RPBE on rescaled r²SCAN geometries gives a free-standing 0.43 nm thick (10-11) film of NbSi2 in P6222 (11 atomic layers, both faces Si-terminated and cut 0.67 Å above the next Si layer) (remark: the relaxation wasn't fully converged; functionals differ widely on its moments) a N(E$_F$) of 0.529 states/(eV atom).